Calculated properties

1. AlH(CH$_3$) on Al-precovered (17.1 nm⁻²), Al-terminated Al$_3$Ti(110), surface cell area 1.4 nm²: rev-vdW-DF2 (remark: this method missed its lab check on clean surfaces) formation energy (against Al(s) and CH4(g)) 0.30 eV, change in adsorption energy from the clean surface (positive if weaker) 0.48 eV
2. 4H-CSi, defect pair of a scandium-on-silicon substitution and a boron-on-silicon substitution, ground-state structure at each charge state q: DFT-r2SCAN (remark: the pair may not be bound; not checked against measurements) lowest principal value of the elastic dipole (positive if it expands the crystal) (charge -2, Fermi level at the valence band top) 4.6 eV, middle principal value of the elastic dipole (positive if it expands the crystal) (charge -2, Fermi level at the valence band top) 4.9 eV, highest principal value of the elastic dipole (positive if it expands the crystal) (charge -2, Fermi level at the valence band top) 6.2 eV
3. ordered inverse spinel O$_4$SnZn$_2$ (P4$_1$22, no. 91), palladium in an interstitial position, atoms exchanged with reservoirs of the pure elements: rev-vdW-DF2 with HSE06 band edges (remark: a lower state may be missing; not checked against measurements) formation energy with Fermi level in mid gap 3.06 eV, most stable charge with Fermi level in mid gap 2 e
4. gas-phase dissociation Pd(OH)(Me-amd) → Pd(OH) + Me-amd, Me-amd: N,N'-dimethylacetamidinato: PBE0-D3(BJ)//ωB97X-D3(BJ) (remark: not checked against measurements) bond dissociation energy at 0 K 2.71 eV
5. reaction SiH$_3$CH$_3$* → CH$_3$* + SiH$_3$* on Si-terminated C54-TiSi$_2$(111) precovered with 8.8 Si per nm², surface cell area 1.36 nm²: harmonic transition-state theory on rev-vdW-DF2 (remark: this method missed its lab check on clean surfaces' barriers) log10 of the forward rate constant in s⁻¹ (200 °C) -5.4, log10 of the forward rate constant in s⁻¹ (300 °C) -2.5, log10 of the forward rate constant in s⁻¹ (400 °C) -0.4, log10 of the backward rate constant in s⁻¹ (300 °C, per site at unit coverages) -7.1, log10 of the reaction probability per collision from the gas (300 °C) -14.8
6. alpha-Al$_2$O$_3$, defect pair of a vacancy on the oxygen sublattice and a gallium-on-aluminum substitution, charge state -2: DFT-r2SCAN Bader charge of Al (mean over 2 atoms 2.8 Å from the defect's centre, the higher in value of 2 sorts there) 2.52 e, Bader charge of Al (one atom 3.0 Å from the defect's centre) 2.49 e, Bader charge of O (mean over 2 atoms 3.1 Å from the defect's centre) -1.69 e, Bader charge of Al (one atom 3.1 Å from the defect's centre) 2.52 e, Bader charge of O (mean over 2 atoms 3.2 Å from the defect's centre) -1.69 e, Bader charge of Al (one atom 3.9 Å from the defect's centre) 2.51 e
7. α-In$_2$Se$_3$-type Ga$_2$SSe$_2$ monolayer ordered S-Ga-Se-Ga-Se upward, relative to the polar form with its fourfold metal at the bottom, AbCaB form (both metals sixfold, middle anion centred), on the polar lattice: r²SCAN+rVV10 (remark: not checked against measurements) energy relative to the polar form 401.47 meV per 5-atom cell
8. Mo-Al compound Mo$_3$Al (Pm-3n, no. 223), vanadium diffusion via vacancies, Mo sublattice, paired with V_Mo, rich limits at the elemental references or the onset of spontaneous vacancy formation, other compounds not considered: PBEsol on r²SCAN geometries (remark: the same calculation in r2SCAN missed its lab check; an upper bound; diffusion in real samples may be far faster) activation energy of diffusion with equilibrium vacancies (Mo-rich) 6.64 eV, activation energy of diffusion with equilibrium vacancies (Al-rich) 6.32 eV
9. gaseous AlBr2, name: aluminium dibromide: binary-encounter-Bethe (BEB) theory on Hartree-Fock orbitals with an ωB97M-V threshold (remark: this method missed its lab check) peak total electron-impact ionization cross section 11.0 Å²
10. amorphous In-Ga-Zn oxide (In:Ga:Zn = 3:1:2), Zn atom (bonded to 6 O; 3.52 Å from the defect) at an O vacancy holding two H (charge 0; as two H on metals; the missing O was bonded to 1 In and 2 Zn; nearest metals Zn at 2.0 Å, In at 2.0 Å, Zn at 2.3 Å, In at 3.2 Å and Ga at 3.5 Å): DFT-r2SCAN (remark: such values missed their lab check; a learned potential made the glass) quadrupole coupling C_Q of ⁶⁷Zn 11.8 MHz, field-gradient asymmetry η 0.35
11. gas-phase protolysis Ir(Me-amd)(CO)$_2$ + HCl → IrCl(CO)$_2$ + HMe-amd, HMe-amd: N,N'-dimethylacetamidine, Me-amd: N,N'-dimethylacetamidinate: PW6B95-D3(BJ)//ωB97X-D3(BJ) (remark: the same calculation in ωB97M-V missed its lab check on activation energies; the saddle lies below the separated products) activation enthalpy at 298 K (from separated reactants, singlet path) 3.0 kJ/mol
12. (101) α-cristobalite SiO$_2$ bearing 4.9 CH$_3$ groups bonded to Si per nm², etch step (*O)3Si(CH3) + HF(g) → (*O)2SiF(CH3) + *OH (HF breaking the Si-O back bond), 1.63 nm² surface cell: RPBE//r²SCAN+rVV10 (remark: r2SCAN+rVV10 missed its lab check on barriers; a higher saddle may lie on the way; the saddle covers only a later part of the step; the saddle covers only part of the step) reverse barrier 0.23 eV
13. β-Ga$_2$O$_3$, sulfur-on-oxygen substitution, charge +1, spin 1/2, on the O site with 3 Ga at a mean 1.91 Å, about C1 symmetry, nucleus: Ga with 6 O at 1.92 to 2.06 Å, 3.25 Å from the atom with the most spin: DFT-HSE06 (remark: this charge is never the stable one) quadrupole coupling eQVzz/h of ⁶⁹Ga 8.48 MHz, field-gradient asymmetry η 0.34, net spin on the atom (in its Voronoi cell) -0.003 electrons, net s spin on the atom (in its PAW sphere) -0.001 electrons, net p spin on the atom (in its PAW sphere) -0.002 electrons
14. the reaction Ir(MeCp)* + H* → Ir* + MeCpH* on Ir(100), MeCpH: 1-methylcyclopentadiene: harmonic transition-state theory on r²SCAN+rVV10//rev-vdW-DF2 (remark: the same calculation in rev-vdW-DF2 missed its lab check on barriers; only an estimate, as no saddle converged) log10 of the forward rate constant in s⁻¹ (200 °C, per site at unit coverages) -10.1, log10 of the forward rate constant in s⁻¹ (300 °C, per site at unit coverages) -6.2, log10 of the forward rate constant in s⁻¹ (400 °C, per site at unit coverages) -3.5, log10 of the backward rate constant in s⁻¹ (300 °C, per site at unit coverages) 3.0
15. Ge(100)-2×1 with both atoms of every dimer capped by a single H, reaction Ge-H* + GaMe3 → Ge-Me* + GaHMe2 (ligand's swap with surface hydrogen), 1.28 nm² surface cell: rev-vdW-DF2//r²SCAN+rVV10 (remark: not checked against measurements) activation barrier (from the adsorbed state) 1.08 eV, transition-state energy (relative to the separated reactants) 0.63 eV, reverse barrier (from the adsorbed products) 1.02 eV, overall barrier (largest rise from any state to a later one, desorption included) 1.08 eV
16. amorphous In$_2$O$_3$ (a-In$_2$O$_3$), In atom (bonded to 6 O; 3.95 Å from the defect) at an O vacancy with one H 3.3 Å away (charge -1; as H on metal; the missing O was bonded to 3 In; the metals nearest to the vacant site are In at 1.4 Å, In at 1.9 Å, In at 2.3 Å, In at 3.1 Å and In at 3.8 Å): DFT-r2SCAN (remark: not checked against measurements; a learned potential made the glass; metals trap two of the electrons, and in HSE06 such forms are almost never as stable as charge +1; without the cell's charged background, about 0.2 eV higher per unit of positive charge; with the core hole its sign may differ) initial-state In 1s binding-energy shift (relative to its element's mean in the defect-free film) -0.08 eV, initial-state In 1s binding-energy shift (relative to the same atom without the defect) 0.13 eV